First-principles data

rev-vdW-DF2 run on low-cristobalite SiO2(101) (single-silanol coverage: 4.9 nm⁻²), band of the rock of CH3 bonded to C (mixed with the Hf-O stretch of O bonded to C and Hf; the 3rd highest in wavenumber of 3 such; one mode per cell) at the reacting site after the step O-HfCl3* + iPrOH → O-HfCl2(OiPr)* + HCl (earlier: HfCl4 binds at O-H and loses Cl as HCl), 1.6 nm² supercell (remark: not checked against measurements; the product may have lower forms) finished: infrared intensity per cell for polarization perpendicular to the surface = 4.0 km/mol
r2SCAN+rVV10 run on Si(100)-(2×1), with one H on each dimer atom, band of the bend of CH bonded to two C and Si (mixed with the bend of CH bonded to two C; C-C stretch of CH bonded to two C; the 3rd highest in wavenumber of 3 such; one mode per cell) at the reacting site after the step Si-H* + CoCp2 → Si-C5H5* + CoH(C5H5), 1.2 nm² cell (remark: not checked against measurements; the product may have lower forms) finished: infrared intensity per cell for polarization perpendicular to the surface = 6.9 km/mol
DFT (PBEsol) run on hydroxylated m-HfO2(-111) with 2.3 terminal and 2.3 bridging OH groups per nm², band of the wag of CH2 bonded to C and Ga (mixed with the rock of CH3 bonded to C; 2 modes per cell) at the reacting site after the step O-H* + GaEt3 → O-GaEt2* + C2H6, 1.3 nm² supercell (remark: not checked against measurements; the product may have lower forms) finished: infrared intensity per cell for polarization perpendicular to the surface = 0.3 km/mol